DFT results

We ran r2SCAN on KBS$_2$O$_8$ (P$\bar{4}$) and found that its volume is 13.5 Å³/atom.
When TaFe$_3$ (P$\bar{4}$m2) is calculated with r2SCAN, the formation energy is -0.06 eV/atom.